Compound; Space group; Case; Theory; Result; expt.
Ga15In16Si2P31; Pm, monoclinic; -; HSEsol; computed band gap 0.54 eV; -
pure-silica zeolite RHO (silicon(IV) oxide); -; -; r²SCAN; net moment 0.00 μB/atom; -
CaGa2O4; Pna21; -; HSE; computed band gap 4.87 eV; -
Au6Ti4N3; P4/mmm, tetragonal; -; r²SCAN; "shear modulus 47 GPa; Young's modulus 128 GPa"; -
Nb2Hf2C3As; P63/mmc, hexagonal; -; r²SCAN; "density 10.16 g/cm³; energy above competing phases 26 meV/atom; cohesive energy 7.33 eV/atom; states at Fermi level 0.53 per eV per atom"; -
La2Ba2O5; P-3m1, trigonal; -; r2SCAN+rVV10; "density 6.02 g/cm³; energy above competing phases 153 meV/atom; cohesive energy 6.21 eV/atom"; -
Re2W3Ta2Sc2; I4/mmm, tetragonal; -; r²SCAN; "shear modulus 96 GPa; Young's modulus 240 GPa"; -
Sn2InCd4Li8SbTe16; Pm, monoclinic; -; r²SCAN; volume 33.4 Å³/atom; -
Al2SiO5; C2/c, monoclinic; -; r2SCAN+rVV10; "shear modulus 158 GPa; Young's modulus 394 GPa"; Al2SiO5 (sillimanite, Pnma): shear modulus = 95.1 GPa (single crystal, Voigt average from single-crystal constants, Brillouin scattering), Young's modulus = 236 GPa (single crystal, isotropic average)
delta-strontium metasilicate; -; -; HSE; computed least direct gap 6.19 eV; -
La3Sb3N; C2/m; (10-1) surface; r2SCAN+rVV10; work function 3.39 eV; -
CsCl-type AgMg; -; face: (1 0 0), rich: Ag; r²SCAN; "surface energy of the lowest termination of (100) where Ag is richest 1.03 J/m²; work function of the lowest termination of (100) where Ag is richest 3.41 eV"; -
Pt3TlO4; Fm-3m, cubic; -; HSE; "computed least direct gap 2.39 eV; computed band gap with spin-orbit coupling 1.40 eV"; -
Bi7Y8Te9; P-4m2, tetragonal; -; r²SCAN; net moment 0.00 μB/atom; -
Mo2RbO6 (010) surface; Cmmm, orthorhombic; -; r²SCAN; surface energy 0.26 J/m2; -
Mo3W3Ge2Si10; P4mm, tetragonal; interstitial H; r²SCAN; "binding energy of one added H atom -0.80 eV; volume that one added H atom takes up 2.8 Å³; change of the cell's net moment with one H atom added 0.00 μB"; -